Calculated properties

rhombohedral MoPBr in R3m was studied in DFT (LDA), where its density of states within about 0.2 eV of the Fermi level equals 0.183 states/eV per atom and its mean Fermi velocity equals 3.251 10⁵ m/s.

A thin film exposing the (111) face of NiAg3 (thickness of about 9 Å, with substitution of the outermost Ag by Pt) was studied in DFT (LDA), where its density of states within about 0.2 eV of the Fermi level equals 1.277 states/eV per atom, its spin polarisation near the Fermi level equals -55.18 % and its largest spin moment on one atom equals 0.534 μB.

Within DFT-PBEsol, a thin film exposing the (110) face of InPbTe2 (≈13-Å-thick layer, film plane {100} in the underlying cubic frame, outermost Pb exchanged for Sn) (remark: doubtful) is found to have a density of states within about 0.2 eV of the Fermi level of 0.366 states/eV per atom.

A (001)-oriented surface of monoclinic PdAuSn6Bi2 in P2 (t_film = 11.7 Å) was studied in DFT (LDA) (remark: doubtful), where its density of states within about 0.2 eV of the Fermi level equals 0.490 states/eV per atom.